formula; case; method; remark; avg. ICOHP(In–P) before modification (intact back bonds, lifted surface In bound to 2 added Br) [eV]; ICOHP on the modified surface averaged over the intact backbonds to P neighbors of a raised surface In bearing 2 added Br [eV]
initially clean InP(110) after adsorption of 10.9 Br atoms per nm²; 1.47 nm² slab cell; r2SCAN+rVV10; "a rebuilt layer, which a real surface needn't reach; from a provisional projection"; -5.07; -4.01